Computed values

[scalar-relativistic r2SCAN] isolated neutral Ar–Ti diatomic system, lowest-lying state found, unrestricted orbitals: spin-squared expectation value ⟨S²⟩ at 1.1 Å = 12, spin-squared expectation value ⟨S²⟩ at 1.2 Å = 2.07, spin-squared expectation value ⟨S²⟩ at 1.3 Å = 2.05, spin-squared expectation value ⟨S²⟩ at 1.4 Å = 2.05, spin-squared expectation value ⟨S²⟩ at 1.5 Å = 2.05, spin-squared expectation value ⟨S²⟩ at 1.6 Å = 2.06
[B3LYP-D4/C-PCM with no outer waters] [Ru(C4H3O6)(H2O)3] in water, octahedral, doublet, ligand bound by 1 alcohol O and 2 carboxyl O, protonated at alcohol O; ligand, in any protonation state: L-tartrate: highest harmonic vibrational frequency = 3802 1/cm
[transition-state theory on rev-vdW-DF2//r2SCAN+rVV10] 0.50 ML O/Mo(110) in the (2×1) phase (3-fold hollow sites), (dimethylamino)trimethylsilane adsorbed, supercell area of 1.12 nm² (remark: not checked against measurements): common logarithm of k_des in s⁻¹ for the molecularly adsorbed species leaving intact at 150 °C = 11.9
[rev-vdW-DF2] N2H4 adsorbed on Ru(0001) already carrying 5.9 O adatoms per square nanometre, A = 1.02 nm²: smallest bond length between N of the adsorbate and Ru of the surface = 2.20 Å, r(N–H) within the adsorbate = 1.03 Å, d_N–N of the adsorbed species = 1.45 Å
[r2SCAN] amorphous InGaZnO4 (cooled at 270 K/ps), Zn atom (bonded to 4 O; to 5 O without the defect; 2.58 Å from the defect) at interstitial H (charge -1; as a hydroxyl; nearest metals Zn at 2.5 Å, Ga at 2.6 Å, Zn at 2.6 Å, Ga at 2.8 Å and In at 2.8 Å) (remark: not checked against measurements; a learned potential made the glass; it may ionize in a larger cell; metals trap two of the electrons, and in HSE06 such forms are almost never as stable as charge +1; without the cell's charged background, about 0.2 eV higher per unit of positive charge; with the core hole its sign may differ): initial-state Zn 1s core-level shift (CLS) from the mean Zn binding energy in the defect-free film = 0.10 eV, initial-state Zn 1s core-level binding energy shift relative to the same atom in the defect-free structure = 0.45 eV
[LAK + a wind-force scattering model] Al1 Au1 (space group P21/m, #11), exchange of a host Au atom with a neighboring Au vacancy, Au(2e, NN Al at 2.59 Å) → equivalent site, 2.93 Å hop, fractional displacement (-0.38, -0.5, -0.01), cell angle β = 92° (remark: the same calculation in r2SCAN missed its lab check): electron-wind parameter K = ρZ_wind for I ∥ jump vector, counted negative when the wind drives the atom along the electron flow = -204 μΩ·cm
[ωB97M-V/SMD//B3LYP-D4] the first intermediate in the aqueous cleavage of the Si-N bond of SiF-NH at a corner of the cage Si4(NH)6, whose other corners bear H (a cluster model of silicon nitride) by water (helped by H3PO4), 3 further explicit waters, etchant at 1 mol/L, associative path; at this point: adduct: Si–N(leaving group) Wiberg bond index = 0.78, intrinsic atomic orbital (IAO) charge on the Si center = 1.81 e, IAO charge on the leaving N = -1.19 e, Wiberg bond index of the newly formed Si–O bond = 0.61
[r2SCAN+rVV10] one Sn adatom on free-standing monolayer 1H-MoS2 with a 21.8° pentagon-heptagon tilt boundary containing S-S bonds (remark: not checked against measurements; the top is a crossing of two electronic states; assumes that the spin changes freely): out-of-plane migration barrier through the layer from the landing site = 1.81 eV
[RPBE//rev-vdW-DF2] the reaction SiHCl2* → SiCl2* + H* on Si-terminated MnP-type RhSi(011) (axes b < a < c): activation energy from the adsorbed reactant = 0.33 eV
[HSE06+rVV10 on r2SCAN+rVV10 geometries] single Ir adatom on freestanding single-layer h-BN with an N-centred tetravacancy (central N and its three neighbours removed), adsorption configuration, supercell of 68 atoms excluding the adatom: HOMO level, with the atom-side vacuum level as zero = -6.48 eV, bottom empty electronic level, measured from the vacuum level on the side where the atom sits = -5.26 eV
[HISS] Si, substitutional Sc, μ_tot(q = 0) = 1 μB, μ_tot(q = -1) = 0 μB (remark: such barriers missed their lab check, and real ones can be far lower): activation barrier for capture of a hole at charge -1, Marcus model = 0.05 eV
[CCSD(T)//PBE0-D3(BJ)] gas-phase reaction Li(NMe2) → Li + NMe2 (remark: not checked against measurements): bond dissociation energy at 298 K (as an enthalpy) = 243.4 kJ mol⁻¹